We ran r2SCAN meta-GGA on TaCo4Ni15 [No. 123] and found that its E_form is -0.04 eV per atom.
We ran r2SCAN meta-GGA on YFe10Si2 [No. 12] and found that its modulus of elasticity in shear is 66 GPa and its Young's modulus of elasticity is 168 GPa.
When Ba8Sr8Ca8Mo7SeO48 [No. 216] is calculated with r2SCAN meta-GGA, the average volume per atom is 14.3 Å3/atom.
When BaEu7Er8Te16 [No. 166] is calculated with r²SCAN+rVV10 (remark: 4f moments left out; the magnetic order is undecided), the total magnetic moment per atom is 0.21 μ_B/atom.
As measured, CdSe (wurtzite, P63mc) has an ionisation energy of 6.62 eV ((110) face, photothreshold) and an electron affinity of 4.95 eV (300 K). When the (110) surface of zinc-blende CdSe [F-43m] is calculated with DD-RSH-CAM, as a correction to r²SCAN+rVV10, the DD-RSH-CAM ionization potential is 6.52 eV and the E_vac − E_CBM (DD-RSH-CAM) is 4.44 eV.
When a (001)-oriented Ca3Pd2Cu surface [No. 62] is calculated with r2SCAN meta-GGA, the WF is 3.02 eV.
When a vacancy on the Te sublattice in Hg2CdTeSe2 [No. 36] is calculated with a hydrogen-like model (on r²SCAN+rVV10's band mass) (remark: a hydrogen-like estimate), the HSE06 donor charge transition level below the conduction band minimum is 0.00 eV and the distance of the deepest charge transition level from the closer band edge, calculated with HSE06 is 0.01 eV.
When α-gadolinium molybdate is calculated with r²SCAN+U+rVV10, the computed energy band gap is 3.66 eV.